compound  case  method  remark  distance from central Mg to ligand H [Å]  Mg–N interatomic distance [Å]  hydrogen–magnesium–nitrogen angle [degrees]
gaseous MgH(NiPr2)⁻  doublet, anion of: (diisopropylamido)hydridomagnesium  ωB97X-D3(BJ)  the ion is at best metastable  1.789  1.988  115